PBEsol gives ReV<sub>7</sub> (space group I4/mmm) (remark: without LO-TO splitting) a highest zone-center phonon of 298 cm-1.